compound; space group; system; method; result
orthorhombic Ba2 Cu1 O3; Immm; +1.2% uniaxial strain parallel to [010]; r2SCAN; "a-axis lattice constant 3.784 Å; lattice constant b 4.165 Å; cell parameter along the c axis 13.03 Å; density 6.246 g/cc; average nearest-neighbor distance 2.197 Å; minimum first-shell distance around Cu 1.914 Å"
monoclinic Ca2 K1 Pb2 Rb3; Pm; +1.5% isotropic strain within the (100) plane; r2SCAN; "E_strain 0.964 meV atom⁻¹; mean biaxial stress (tension positive) 0.209 GPa"
orthorhombic Cu2 Mg1 O4 Zn1; Pmm2; -; r2SCAN+rVV10; "density of electronic states g(E) within roughly 0.2 eV on either side of the Fermi level 0.160 states/eV per atom; electron spin polarization in an energy window around E_F -32.73 %; largest on-site spin moment 0.532 μB"
trigonal As1 Ca2 I1; P3m1; +1.12% [0001]/[1-100] shear strain; HSE06@PBE; calculated energy band gap 2.78 eV
Ga7AlTe2Se6; P3m1; +1% uniaxial strain along [1-100]; PET-MAD-S 1.6+D3(BJ) (machine-learned potential); "E_strain 0.666 meV atom⁻¹; uniaxial stress σ (positive in tension) 0.825 GPa"
tetragonal Mg1 O3 Sn2; P4mm; -; r2SCAN+D3(BJ); hole effective mass (harmonic mean over directions) 0.881 m_0
rhombohedral Hg2 S3 Sn2 Te1; R3m; lattice fixed to that of Pb2Hg2S3Te; r2SCAN; "average nearest-neighbor distance 2.689 Å; average distance from the Sn site to its first coordination shell 2.924 Å"
RbLiIrCl6; P312; on the lattice of CsLiIrCl6; LDA; total magnetic moment per atom 0.10 μB per atom